DFT results

r2SCAN+rVV10 gives polar orthorhombic (Pca21) Hf0.5Zr0.5O2 with Sr on 6.25% of the cation sites and compensating vacancies on 3.12% of the O sites ((111) film at 0% biaxial strain, one quasi-random Hf15Zr15Sr2O62 cell, uniform polarization reversal with oxygen crossing the cation planes, through Pbcm) (remark: this method missed its lab check; real films switch at far lower fields) an intrinsic coercive field from the path's steepest slope (forward) of 17.8 MV/cm and an intrinsic coercive field from the path's steepest slope (backward) of 17.0 MV/cm.
DFT (r2SCAN) predicts that wurtzite GaN with Be on 12.5% of the cation sites and Sn on 12.5% of the cation sites (stress-free, one quasi-random Ga36Be6Sn6N48 cell, uniform polarization reversal through the layered hexagonal structure) (remark: the same calculation in r2SCAN+rVV10 missed its lab check; real films switch at far lower fields) has an intrinsic coercive field from the path's steepest slope (forward) of 33.1 MV/cm and an intrinsic coercive field from the path's steepest slope (backward) of 33.3 MV/cm.